Calculated properties

[GGA-PBE] B-type lanthana (C2/m): minimum nearest-neighbour distance for La = 2.360 Å